DFT results

Crystal & Symmetry & Case & Functional & Result \\
\hline
MnRh$_3$Ti$_2$Te$_3$ & Imm2, #44 & - & r²SCAN & calculated bandgap 0.0 eV \\
Sr$_2$CoInO$_5$ & Ima2, #46 & - & r²SCAN & atomic volume 14 A^3/atom \\
NaLi$_2$GaP$_2$ & I-42d, #122 & - & r2SCAN+rVV10 & magnetic moment per atom 0.0 μ_B/atom \\
RbLi3TiS4 & P-43m & - & r2SCANh & magnetic moment per atom 0.0 μ_B/atom \\
CsRbPt & Pnma, #62 & - & r²SCAN & ρ 6.03 g/cm^3; cohesive energy 2.45 eV/atom \\
LaCr2SiN & Cmcm & - & r²SCAN & site magnetic moment (max.) 2.23 μ_B; magnetic polarization J 0.00 T; absolute spin polarisation at the Fermi level 0.0 %; energy of the lowest non-ferromagnetic order relative to the ferromagnetic state -249.6 meV per magnetic atom \\
TlTaB$_2$O$_6$ & Pmn2$_1$, #31 & - & HSE06 & formation energy from the elements -2.5 eV/atom \\
K$_4$Ru$_3$Cl$_{12}$ & R-3m, #166 & - & r2SCAN+rVV10 & formation energy from the elements -1.5 eV/atom \\
HfZrBr4 & P21/m & - & r2SCAN+rVV10 & ρ 6.38 g/cm^3; formation energy with respect to competing phases 32 meV/atom; cohesive energy 4.51 eV/atom \\
AgCaF$_5$ & P-1, #2 & - & r²SCAN & magnetic moment per atom 0.0 μ_B/atom \\
Pr$_3$ZnBi$_5$ & P6$_3$/mcm, #193 & - & r²SCAN & formation energy from the elements -0.6 eV/atom \\
Tl$_3$TaS$_4$ & I-43m, #217 & - & an optimally tuned hybrid (PBE-based) & short-range HFX fraction α$_{SR}$ (tuned) 21.7 %; spread of the Wannier function used for tuning 2.99 Å² \\
LiLuO$_2$ & R-3m, #166 & - & GGA-PBE & ρ 7.51 g/cm^3; formation energy with respect to competing phases 74 meV/atom; cohesive energy 5.85 eV/atom \\
Mg$_2$Br$_3$Cl & R-3m, #166 & no spin & r2SCAN+rVV10 & ρ 3.53 g/cm^3; cohesive energy 3.39 eV/atom \\
Rb$_2$MnCl$_5$ & P4/mmm, #123 & - & r2SCAN+U+rVV10 & site magnetic moment (max.) 3.76 μ_B; magnetic polarization J 0.00 T; energy of the lowest non-ferromagnetic order relative to the ferromagnetic state -59 meV per magnetic atom \\
K$_2$Au$_4$S$_3$ & I-42m, #121 & - & HSE06 & calculated smallest valence-to-conduction band separation at the same k-point 3.27 eV \\